DFT results

r2SCAN meta-GGA predicts that tetragonal tantalum nickel hydride Ta2NiH [I4/mcm] has a V/N of 12.2 Å^3/atom.